SrCaRh2Sn2 (space group Imma) | r²SCAN | avg. distance from Ca to its 8 NNs 3.198 Å